First-principles data

r2SCAN run on orthorhombic Pr2Co3Ge5 (Ibam) finished: volume = 17.1 Å³ per atom
an optimally tuned hybrid (PBE-based) run on monoclinic Mg2Cd2Te3Se (C2) finished: tuned share of exact exchange at short range = 40.1 %, spread of the Wannier function that it's tuned on = 2.94 Å²
RPBE run on monoclinic Ba2Pd3PtTl2In2(1 0 0) (Pm) finished: adsorption energy of O by RPBE = -0.69 eV, adsorption energy of CO by RPBE = -0.99 eV, adsorption energy of O less that of CO by RPBE = 0.30 eV
r2SCAN+rVV10 run on trigonal Sc18Sb4N17 (P-3m1) finished: computed band gap = 0.00 eV
PBE0 run on triclinic Ca16Hf15TeO48 (P1) finished: net magnetic moment = 0.00 μB per atom
r2SCAN run on hexagonal Th7Sb6F10 (P-6) finished: volume = 21.7 Å³ per atom
r2SCAN+rVV10 run on rhombohedral Cs10Ge4Te3 (R3m) finished: computed band gap = 1.36 eV
r2SCAN+rVV10 run on monoclinic TiWN4H2 (Pm) finished: volume = 9.9 Å³ per atom
r2SCAN run on hexagonal YZr2TaSnC3(10-11) (P63mc) finished: surface energy = 1.82 J/m²
r2SCAN run on tetragonal Hf5As4 (I4/m) finished: formation energy = -0.89 eV per atom
r2SCAN+rVV10 run on rhombohedral molybdenum dinitride(20-25) (R-3m) finished: work function = 6.21 eV
G0W0@r2SCAN (with r2SCAN's spin-orbit coupling added) run on orthorhombic NaAgPdCl4 (Pcca) finished: computed least direct gap by G0W0 with spin-orbit coupling = 3.05 eV, computed excess of the least direct gap over the band gap by G0W0 with spin-orbit coupling = 0.16 eV
r2SCAN+rVV10 run on orthorhombic Al3AsSe3 (Cmc21) finished: formation energy = -0.87 eV per atom
HSE06 run on trigonal Ti4V2O9 (P-3c1) finished: formation energy = -2.99 eV per atom
PBEsol run on hexagonal RbHf3N4 (P63mc) finished: bulk modulus = 157 GPa
r2SCAN run on monoclinic CsSrMnCrN4 (P21/m) finished: bulk modulus = 51 GPa